- O/Mo(110) (2×1), θ = 0.5 ML, threefold-hollow adsorption, one impact of a neutral 25 eV Kr atom, incident along the normal, on a line that passes 0.97 Å from Mo 0.1 Å below the top and 1.70 Å from Mo at the top, slab at 0 K, depths below the host's highest atom, negative above it: r²SCAN molecular dynamics (remark: one trajectory, not a mean) E_kin,proj(t = 1.3 fs) 25.05 eV, E_kin,proj(t = 9.8 fs) 25.03 eV, E_kin,proj(t = 18.4 fs) 24.79 eV, E_kin,proj(t = 27.1 fs) 23.54 eV, E_kin,proj(t = 36.3 fs) 16.57 eV, E_kin,proj(t = 40.7 fs) 10.11 eV
- rhombohedral perovskite LaAlO3, nitrogen-strontium pair (NO–SrLa), charge +2, C1 symmetry, local vibrational mode: the highest of 3 found about its light atoms: RPBE at r²SCAN's lattice (remark: its lab check passed, but had no case like this) harmonic frequency 893 cm⁻¹
- amorphous In-Ga-Zn-O (In:Ga:Zn = 2:3:1), Ga atom (bonded to 4 O; 2.50 Å from the defect) at an O vacancy holding two H (charge +2; as one H on metal and a hydroxyl; the missing O was bonded to 1 In and 2 Ga; nearest metals Ga at 1.8 Å, In at 2.2 Å, Ga at 2.5 Å, Ga at 3.4 Å and Ga at 3.8 Å): LAK on r²SCAN geometries (remark: such values missed their lab check; a learned potential made the glass) nuclear quadrupole coupling constant C_Q of ⁷¹Ga 27.2 MHz
- diamond-cubic Ge (space group Fd-3m), ruthenium on a lattice site (RuGe), at the measured lattice, charge -1, spin 1/2, about C3v symmetry, nucleus: Ru with 4 Ge at 2.34 to 2.37 Å, part of the defect and with the most spin: r²SCAN on HSE06 geometries (remark: sensitive to the k-mesh) local spin population from Voronoi analysis 0.350 electrons
- layered hexagonal GaN alloyed with Mg and Ge (25% and 25% of the cation sublattice, respectively), flat layers imposed, stress-free, one quasi-random Ga24Mg12Ge12N48 cell: LDA (remark: not checked against measurements) energy difference from the wurtzite phase, E − E_wurtzite 359.3 meV per formula unit
- wurtzite GaN (space group P63mc), gallium-site rhenium (ReGa), charge +2, spin 1, about C3v symmetry, nucleus: N with 1 Re at 1.94 Å and 3 Ga at 2.03 Å, 1.94 Å from the atom with the most spin: HSE06 smallest-magnitude principal value of the ¹⁴N hyperfine tensor 0.51 MHz, intermediate-magnitude principal value of the ¹⁴N hyperfine tensor 0.51 MHz, largest-magnitude principal value of the ¹⁴N hyperfine tensor -4.69 MHz, core-polarization correction to the ¹⁴N Fermi-contact hyperfine coupling -1.97 MHz
- a 5-atom Rh cluster on Si(111), with one CH3 on each top Si atom, lowest form found, unreacted with the surface: PBEsol (remark: the same calculation in r2SCAN+rVV10 missed its lab check; an atom lies within the surface; may include a change of the surface itself; the lowest form lies wholly beneath the top layer; a much lower form may have been missed; the flat form isn't level) energy per atom relative to the bulk metal -0.12 eV, Eb = (E_slab + n E_atom − E_cluster/slab)/n 6.80 eV
- amorphous In-Ga-Zn-O (In:Ga:Zn = 1:2:1), Zn atom (bonded to 4 O; 2.59 Å from the defect) at interstitial H (charge -1; as a hydroxyl; nearest metals Ga at 2.4 Å, Zn at 2.6 Å, In at 3.0 Å, Ga at 3.1 Å and Ga at 3.5 Å): r²SCAN (remark: such values missed their lab check; a learned potential made the glass; it may ionize in a larger cell; metals trap two of the electrons, and in HSE06 such forms are almost never as stable as charge +1) ⁶⁷Zn C_Q -27.1 MHz, asymmetry parameter η of the electric field gradient tensor 0.51
- Si-O bond-breaking step in wet etching of low-k SiCOH (modeled by the Si(CH3)(OH)2-OSiH3 cluster) by aqueous HF2⁻, 6 further explicit waters, etchant at 1 mol/L, associative path: ωB97M-V/C-PCM//B3LYP-D4 (remark: this method missed its lab check) Gibbs free energy barrier at 25 °C (largest rise from the reactants or any preceding minimum) 69.0 kJ/mol, log10 k (Eyring, per bond, k in s⁻¹, 25 °C, 1 M etchant) 0.7
- free-standing Hf0.5Zr0.5O2 slab (parent phase: polar orthorhombic Pca21, orientation: (100), cation layers: 6), polar axis c, Hf and Zr in alternate planes, 1×2 cell, bare, doped with 2 Dy for Hf and 1 O vacancy per 51 Å² cell, dopants in the second cation layer at the face with the lower vacuum level before doping: r²SCAN+rVV10 (remark: not checked against measurements; the doped film is only metastable; the k-mesh can miss a band edge; 4f levels left out) surface ionization energy, face with the higher undoped-film vacuum level 7.58 eV, ionization energy of the face with the lower pre-doping vacuum level 7.02 eV, electron affinity of the surface that had the higher vacuum level before doping 3.92 eV, EA of the face with the lower vacuum level before doping 3.35 eV, calculated band gap (counting any surface states) 3.7 eV
- amorphous InGaZnO4 generated with a cooling rate of 270 K/ps, O atom (bonded to 2 In and 2 Ga; 3.61 Å from the defect) at an O vacancy with one H 4.0 Å away (charge +1; as H on metal; the missing O was bonded to 1 In and 2 Zn; the metals nearest to the vacant site are Zn at 1.8 Å, In at 2.2 Å, Zn at 2.3 Å, In at 2.8 Å and Ga at 3.1 Å): r²SCAN (remark: not checked against measurements; a learned potential made the glass; includes a lasting rearrangement of the glass; without the cell's charged background, about 0.2 eV higher per unit of positive charge; with the core hole its sign may differ) O 1s binding energy shift in the initial-state approximation, relative to the O mean in the pristine film 0.20 eV, O 1s binding energy shift in the initial-state approximation, relative to the same atom without the defect -0.36 eV
- gaseous LaCl3(CO), name: carbonyltrichlorolanthanum: binary-encounter-Bethe (BEB) theory on Hartree-Fock orbitals with an ωB97M-V threshold (remark: not checked against measurements) total electron-impact ionization cross section at 100 eV 16.3 Å², total electron-impact ionization cross section at 200 eV 12.8 Å², total electron-impact ionization cross section at 500 eV 7.42 Å², total electron-impact ionization cross section at 1000 eV 4.48 Å²
- the reaction CH3CH(CH3)O* → CH3C(CH3)O* + H* on Co(0001): harmonic transition-state theory on RPBE//rev-vdW-DF2 log10(k1/s⁻¹), forward step, T = 200 °C 2.7, log10(k1/s⁻¹), forward step, T = 300 °C 4.5, log10(k1/s⁻¹), forward step, T = 400 °C 5.8, log10 of the site-normalized backward rate constant in s⁻¹ at unit coverages, 300 °C 8.6
- antiferrodistortive SrTiO3, titanium-site cobalt (CoTi), charge 0, spin 1/2, about C1 symmetry, nucleus: Sr with 12 O at 2.68 to 2.83 Å, 3.33 Å from the atom with the most spin: HSE06 (remark: some of the distortion may be the host's own) ⁸⁷Sr QCC (eQV_zz/h) -4.23 MHz, ηQ 0.62, local spin population from Voronoi analysis 0.001 electrons, PAW-sphere s spin population of the atom 0.001 electrons
- amorphous In-Ga-Zn oxide (In:Ga:Zn = 3:2:1), O atom (bonded to 2 In and 1 Zn; 3.11 Å from the defect) at an O vacancy with two H 2.1 and 4.1 Å away (charge +2; as one H on metal and a hydroxyl; the missing O was bonded to 1 In and 2 Ga; the metals nearest to the vacant site are Ga at 2.4 Å, In at 2.5 Å, Ga at 2.6 Å, In at 3.2 Å and In at 3.3 Å): r²SCAN (remark: such values missed their lab check; a learned potential made the glass) C_Q(¹⁷O) 5.20 MHz, asymmetry parameter η of the electric field gradient tensor 0.51
- rutile TiO2, titanium-site chromium (CrTi), net spin 2 μB at charge 0 and 3 μB at charge -1: DD-r²SCAN (remark: depends on the cell's size; the host also self-traps holes; such barriers missed their lab check, and real ones can be far lower) Marcus-theory energy barrier to hole capture, initial charge -1 0.00 eV